CdMgTe<sub>3</sub>Zn (P3m1), neutral Cd self-interstitial, 24-atom supercell, elemental reference states by PET-OMAD-S (machine-learned potential) -> E<sub>form</sub> 1.8 eV